First-principles data

In(acac)3 adsorbed on α-Al$_2$O$_3$(0001), hydroxylated to 15.3 bridging OH per nm², coverage 0.73 per nm², intact by r²SCAN+rVV10 => shortest bond from adsorbate In to surface O 2.22 Å, shortest hydrogen bond (O-H···O, from the surface's H to the acceptor) 1.82 Å, largest change in In-O bond length on adsorption 0.224 Å
NiAl in Pm$\bar{3}$m, B$_{i}$ center, most stable site, B next to 2 Ni and 4 Al, B taken from α-rhombohedral B by PBEsol on rescaled r²SCAN geometries (remark: not checked against measurements) => solution energy (without zero-point energy) 2.79 eV